Calculated properties

According to r²SCAN, BaMg₂PdZn [#123] has a magnetization M of 0.1 μ_B/atom.
According to r²SCAN, La2Y2Ge2O [I4/mmm] has a magnetization M of 0.2 μ_B/atom.